Crystal; Symmetry; Theory; Remark; Mixing energy relative to SrPb2Te3 and SrPb2Se3 in the P-3m1 structure [meV atom⁻¹]
Pb2SeSrTe2; C2/m; vdW-DF3-opt2; doubtful: it includes the strain energy of another functional's geometry; 4.878
ordered SrPb2Te0.5Se2.5; C2/m; DFT-LDA; doubtful: it includes the strain energy of another functional's geometry; -2.642